The (121) surface of ScNiAl (space group Imma) (no spin) was studied in r2SCAN, where its surface energy equals 1.83 J m-2. A (101̄0)-oriented surface of hexagonal Pd₃Nb (space group P6₃/mmc) was studied in PBEsol, where its surface energy equals 1.97 J m-2. A (110)-oriented surface of half-Heusler NiMgSb (space group F4̄3m) (no spin) was studied in r2SCAN+rVV10, where its surface energy equals 1.27 J m-2. A (116)-oriented surface of tetragonal AlGaMo (space group I4₁/amd) was studied in r2SCAN, where its surface energy equals 2.02 J m-2. A (101)-oriented surface of orthorhombic InCuIr₂Hf₃Sb₂ (space group Imm2) was studied in r2SCAN (remark: may be polar), where its surface energy equals 1.70 J m-2. A (331)-oriented surface of cubic GaPtLi₂ (space group F4̄3m) was studied in r2SCAN, where its surface energy equals 0.96 J m-2. A (112̄0)-oriented surface of rhombohedral Ta₂InBa₄TlO₁₂ (space group R3̄) was studied in r2SCAN, where its surface energy equals 1.18 J m-2. A (101)-oriented surface of orthorhombic TcNbO₄ (space group Pbcn) was studied in r2SCAN, where its surface energy equals 1.42 J m-2. Within r2SCAN, a (100)-oriented surface of orthorhombic Pd₂Se (space group Pnma) is found to have a surface energy of 0.55 J m-2. Within r2SCAN, a (107)-oriented surface of tetragonal Au₂Co₃Ta₄ (space group I4/mmm) is found to have a surface energy of 2.24 J m-2. A (101̄2)-oriented surface of hexagonal NbP (space group P6₃/mmc) was studied in r2SCAN, where its surface energy equals 1.95 J m-2. Within r2SCAN, the (112) surface of Hf2TiO6 (space group P212121) is found to have a surface energy of 1.16 J m-2. A (102)-oriented surface of tetragonal Al₂CuAgSe₄ (space group I4̄2m) was studied in r2SCAN, where its surface energy equals 0.40 J m-2. A (210)-oriented surface of cubic In₂CaO₄ (space group Fd3̄m) was studied in r2SCAN (remark: may be polar), where its surface energy equals 1.47 J m-2. A (100)-oriented surface of monoclinic Be₃CdS₄ (space group P2₁) was studied in r2SCAN+rVV10, where its surface energy equals 0.69 J m-2. A (001)-oriented surface of tetragonal NbK₂O₃Cl (space group I4mm) was studied in r2SCAN (remark: may be polar), where its surface energy equals 0.47 J m-2. Within r2SCAN, a (111)-oriented surface of orthorhombic RhY₄Se₃ (space group Cmcm) is found to have a surface energy of 0.86 J m-2. Within r2SCAN+rVV10, a (0001)-oriented surface of trigonal Pt₂AgSe₃ (space group P3̄m1) is found to have a surface energy of 0.43 J m-2. Within r2SCAN, a (111)-oriented surface of orthorhombic Pd₃Ni₂Fe (space group Cmmm) is found to have a surface energy of 1.89 J m-2. The (210) surface of Ti13Rh4Pt15N6 (space group Pm-3m) was studied in PBEsol, where its surface energy equals 2.46 J m-2. Within r2SCAN, a (100)-oriented surface of cubic Mo₂ZnO₇ (space group Pa3̄) is found to have a surface energy of 0.21 J m-2. The (211) surface of KNi2P4 (space group I4/mmm) (no spin) was studied in r2SCAN, where its surface energy equals 0.66 J m-2. Within PBEsol, a (0001)-oriented surface of rhombohedral Hf₆YN₉ (space group R3̄) is found to have a surface energy of 1.01 J m-2. Within r2SCAN, a (001)-oriented surface of orthorhombic Sc₃C₂ (space group Fddd) is found to have a surface energy of 1.49 J m-2. Within r2SCAN, a (103)-oriented surface of tetragonal Zr₂O₃ (space group P4₂/nmc) is found to have a surface energy of 1.71 J m-2. Within r2SCAN, a (101̄1)-oriented surface of hexagonal BeIrZr (space group P6̄2m) is found to have a surface energy of 2.36 J m-2. Within r2SCAN, a (001)-oriented surface of monoclinic IrSnI₅ (space group P2₁) is found to have a surface energy of 0.03 J m-2. The (013) surface of Y2CdSe4 (space group Imma) was studied in r2SCAN+rVV10, where its surface energy equals 0.63 J m-2. A (010)-oriented surface of monoclinic ReMoCsO₇ (space group Cc) was studied in r2SCAN+U+rVV10, where its surface energy equals 0.21 J m-2. Within r2SCAN, a (112̄0)-oriented surface of hexagonal CuCa₄AsS₃ (space group P6₃/mmc) is found to have a surface energy of 0.99 J m-2. Within PBEsol, a (001)-oriented surface of tetragonal CuPt₅ (space group I4/mmm) is found to have a surface energy of 2.18 J m-2. A (131)-oriented surface of orthorhombic WV₂BaO₆ (space group Amm2) was studied in r2SCAN (remark: may be polar), where its surface energy equals 1.54 J m-2.